Compound  Theory  Result
the gas-phase ligand exchange HfI4 + BCl3 → HfClI3 + BCl2I  ωB97X-D3(BJ)  S(TS) − ΣS(isolated starting reactants) at 298 K and 1 bar for step 1 of 2 on the singlet path -160.5 J/(mol K); zero-point energy contribution to the transition-state enthalpy relative to the separated reactants (singlet pathway, step 1 of 2) 0.4 kJ/mol
formation of Ir(NH2)2Cl3 from IrCl3 and N2H4 by gas-phase oxidative addition  ωB97X-D3(BJ)  S(TS) − ΣS(isolated starting reactants) at 298 K and 1 bar for step 2 of 2 on the singlet path -188.0 J/(mol K); zero-point energy contribution to the transition-state enthalpy relative to the separated reactants (singlet pathway, step 2 of 2) 10.9 kJ/mol